Simulation summary

Formula & Case & Method & Remark & Segregation energy from its most stable site in bulk Mo (negative if bound) (most stable site) [eV] \\
\hline
Ti dopant at a symmetric tilt grain boundary in bcc Mo (Σ17, boundary plane (530), rotation axis [001]) & solute coverage 1.15 atoms/nm² & RPBE & the same calculation in r2SCAN missed its lab check; the solute's site lies off the boundary plane & 0.09 \\